When triclinic C8H7O9Tb in P-1 is calculated with r²SCAN+rVV10, the mean Bader effective charge QB of Tb is 2.35 e, the mean Bader effective charge QB of H is 0.33 e, the mean Bader effective charge QB of C is 0.86 e and the mean Bader effective charge QB of O is -1.28 e.
When orthorhombic C6H3I3 in P212121 is calculated with r²SCAN+rVV10, the mean Bader effective charge QB of C is -0.11 e, the mean Bader effective charge QB of H is 0.09 e and the mean Bader effective charge QB of I is 0.12 e.
We ran r2SCAN on tetragonal Ge2MnNi9 in P4/mmm and found that its mean Bader effective charge QB of Mn is 0.69 e, its mean Bader effective charge QB of Ni is -0.12 e and its mean Bader effective charge QB of Ge is 0.20 e.
We ran r2SCAN on tetragonal Mg2NiSc in I4/mmm and found that its mean Bader effective charge QB of Sc is 1.34 e, its mean Bader effective charge QB of Mg is 0.58 e and its mean Bader effective charge QB of Ni is -2.49 e.
When cubic AlCu2Pd in F-43m is calculated with r2SCAN, the mean Bader effective charge QB of Cu is -0.19 e, the mean Bader effective charge QB of Pd is -1.38 e and the mean Bader effective charge QB of Al is 1.75 e.
When antiperovskite InNNi3 is calculated with r2SCAN, the mean Bader effective charge QB of Ni is 0.26 e, the mean Bader effective charge QB of In is 0.46 e and the mean Bader effective charge QB of N is -1.25 e.
When monoclinic CrLi2O4V in P2/m is calculated with r²SCAN+U, the mean Bader effective charge QB of Li is 0.90 e, the mean Bader effective charge QB of Cr is 1.81 e, the mean Bader effective charge QB of V is 1.90 e and the mean Bader effective charge QB of O is -1.38 e.
When orthorhombic Ba6Cu2In in Immm is calculated with r2SCAN, the mean Bader effective charge QB of Ba is 0.80 e, the mean Bader effective charge QB of Cu is -1.24 e and the mean Bader effective charge QB of In is -2.04 e.
We ran r2SCAN on orthorhombic Ni3SiW2 in Amm2 and found that its mean Bader effective charge QB of W is 0.55 e, its mean Bader effective charge QB of Ni is -0.43 e and its mean Bader effective charge QB of Si is 0.18 e.
We ran r2SCAN on orthorhombic B4CrFe2 in Immm and found that its mean Bader effective charge QB of Cr is 1.12 e, its mean Bader effective charge QB of Fe is 0.49 e and its mean Bader effective charge QB of B is -0.52 e.
We ran r2SCAN on hexagonal C2CuHf4Sn in P-6m2 and found that its mean Bader effective charge QB of Hf is 1.67 e, its mean Bader effective charge QB of Cu is -1.22 e, its mean Bader effective charge QB of Sn is -0.98 e and its mean Bader effective charge QB of C is -2.23 e.
When SrCa2MgNi in P4/mmm is calculated with r2SCAN, the mean Bader effective charge QB of Sr is 0.95 e, the mean Bader effective charge QB of Ca is 1.09 e, the mean Bader effective charge QB of Mg is 0.68 e and the mean Bader effective charge QB of Ni is -3.48 e.